Calculated properties

At the HSE06 level, the scandium tantalum niobium selenide Sc2TaNbSe8 [C2, No. 5] (remark: doubtful) shows a calculated band gap of 0.29 eV. At the HSE06+D3(BJ) level, ZrTiSe2Te2 [P3m1, No. 156] shows a near-Fermi-level density of states (DOS, window half-width ≈ 0.2 eV) of 0.218 states/eV per atom, a Voigt–Reuss–Hill shear modulus of 30.50 GPa, a VRH-averaged elastic modulus E of 72.84 GPa, a single-crystal elastic constant C11 of 96.09 GPa, a single-crystal elastic constant C12 of 16.67 GPa and a single-crystal elastic constant C13 of 17.43 GPa. According to HSE06, the niobium tungsten molybdenum carbide Nb2WMoC4 [Cm, No. 8] has a heat of formation of -0.19 eV/atom. According to HSE06, intermetallic Ti2RhZn [Fm-3m, No. 225] (on the lattice of Sc2RhZn) has a near-Fermi-level density of states (DOS, window half-width ≈ 0.2 eV) of 0.969 states/eV per atom and a ⟨vF⟩ of 2.803 10⁵ m/s. According to SG4, Au2HgSnSeTe3 [Cm, No. 8] has a cell volume per atom of 30.8 Å³/atom. According to HSEsol, intermetallic ScMo5 [C2/m, No. 12] (-0.75% biaxial strain in the (001) plane) has a cell volume per atom of 15.6 Å³/atom. According to r²SCAN0+SOC, Na2AuPO4 [I-42m, No. 121] (on the lattice of Na2AgPO4) has a calculated band gap of 2.81 eV. At the MS2 level, the scandium hafnium titanium oxide ScHfTi2O4 [P2/m, No. 10] shows a near-Fermi-level density of states (DOS, window half-width ≈ 0.2 eV) of 0.525 states/eV per atom. At the GAM level, the rubidium gold bromide Rb4AuBr3 [Cmmm, No. 65] shows a calculated band gap of 2.91 eV. At the DD-r²SCANH level, zinc-blende Si0.5Ge0.5 [F-43m, No. 216] (+2.25% uniaxial strain along [110], other dimensions held) shows a calculated band gap of 0.96 eV. Experiment gives Si0.5Ge0.5 (alloy, amorphous) an optical gap of 1.43 eV (film, hydrogenated a-Si,Ge:H, about 50 at.% Ge, magnetron sputtered, Tauc plot). At the PET-OMat-S (machine-learned potential) level, ordered Ga0.25Al0.75N [R-3m, No. 166] (-0.75% uniaxial strain along [1-100]) shows a direction-averaged lattice contribution to the thermal conductivity at 300 K of 15.89 W/mK, a phonon thermal conductivity perpendicular to the c-axis at 300 K of 19.25 W/mK, a lattice thermal conductivity parallel to c (300 K) of 9.195 W/mK and a mean κ_lat of the monoisotopic crystal at T = 300 K of 15.96 W/mK. According to PET-OMat-S (machine-learned potential), intermetallic TaNb3Au [Cmmm, No. 65] has a cell volume per atom of 18.1 Å³/atom.